Simulation summary

CsBaPO4 [P21/m] by r2SCAN meta-GGA -> elastic shear modulus 10 GPa, Young's modulus E 27 GPa
wolframite-type MnMoO4 by r2SCAN+U -> elastic shear modulus 40 GPa, Young's modulus E 109 GPa
CaSnSe2 [R-3m] by r2SCAN+rVV10 -> elastic shear modulus 32 GPa, Young's modulus E 79 GPa
CuZr2S4 [Fd-3m] by r2SCAN+rVV10 -> elastic shear modulus 33 GPa, Young's modulus E 90 GPa